[r2SCAN ΔSCF on r2SCAN+rVV10 geometries] bare monoclinic HfO2(-111), Cl atom (bonded to Ta; Cl-Ta 2.31 Å; one of 2 alike) of intact adsorbed TaCl5, coverage 0.76 per nm² (remark: not checked against measurements): core-level Cl 2p3/2 binding-energy shift relative to Cl bonded to Ta in gaseous TaCl5, a mean over 5 such atoms = -1.75 eV, initial-state effect on the chlorine 2p3/2 binding-energy shift with respect to Cl bound to Ta in gas-phase TaCl5, an average over 5 such atoms = -0.68 eV, screening contribution to the Cl 2p3/2 CLS with respect to Cl bonded to Ta in TaCl5(g), averaged over 5 such reference atoms = -1.07 eV
[HSE06 ΔSCF on r2SCAN+rVV10 geometries] amorphous SiO2 with 2.1 OSiMe3 and 2.1 OH per nm², Cl atom (bonded to Hf; Cl-Hf 2.40 Å; one of 2 alike) of intact adsorbed HfCl4, coverage 0.69 per nm² (remark: not checked against measurements; one small patch, and a learned potential made the glass; the surface is metastable, as it has a lower form): Cl 2p3/2 BE shift (reference: Cl attached to Hf in HfCl4 vapor) = -3.01 eV